At the HSE06 hybrid DFT level, the (100) face of CdHg2STe2 [Imm2] (film thickness 4.5 Å) shows an ionisation energy of 5.55 eV.
At the r²SCAN+D3(BJ) level, a neutral Cl vacancy defect in RbBrCl2 [R-3m] (48-atom cell, μi = μi(pure element)) (remark: doubtful: it includes the strain energy of another functional's geometry) shows an E_form of 1.44 eV.
At the HSE06 hybrid DFT level, the (100) face of Mg5Sb [Cmmm] (film thickness 4.4 Å) shows a mean density of states in a window of roughly ±0.2 eV centred on EF of 0.434 states/eV per atom.
According to r²SCAN+D3(BJ), the (010) face of LaYO4 [Cm] (film thickness 7.9 Å) has a calculated minimum direct energy gap of 3.335 eV.
According to r2SCAN meta-GGA, the (110) face of FrZnI3 [Cmc2_1] (film thickness 14.5 Å) has an ionisation energy of 5.67 eV.
At the PET-OMat-S (machine-learned potential) level, LaAu2ZnGa [I-4m2] (remark: doubtful: it relaxed to a cell whose proportions differ from the given one's by over 8%) shows a minimum optical phonon frequency ω_min at the Γ point (imaginary modes negative) of 45.65 cm⁻¹.
At the SOGGA level, the (110) surface of NiTaO4 [I41md] (11.6 Å film) shows an ionisation energy of 7.18 eV.
At the N12 level, the (10-11) face of lutetium(III) oxide [R-3c] (film thickness 9.2 Å) shows an ionisation energy of 4.87 eV.
According to v2-sregTM, a neutral V vacancy (5-fold site) in V4C3 [Cmmm] (28-atom cell) has a mean density of states in a window of roughly ±0.4 eV centred on EF of 0.547 states/eV per atom.
According to r²SCAN+SOC, a W-on-Nb substitution (site 5 of 7) in HfNb7C6Si2 [P3m1] (with 3.57% tungsten) (remark: doubtful: a reported test of magnetic order or of stability may not show what is said of it) has a mean density of states in a window of roughly ±0.4 eV centred on EF of 0.372 states/eV per atom.
At the r2SCAN meta-GGA level, a neutral Co vacancy defect in Mn2CoGe [P4/mmm] (32-atom cell, μi = μi(pure element)) (remark: doubtful: it includes the strain energy of another functional's geometry) shows an E_form of 0.96 eV.
According to r²SCAN+rVV10, a Zr-on-Nb substitution (site 2 of 4) in TiTaNb6 [Amm2] (on 1 of 24 sublattice sites) has a mean density of states in a window of roughly ±0.4 eV centred on EF of 1.373 states/eV per atom.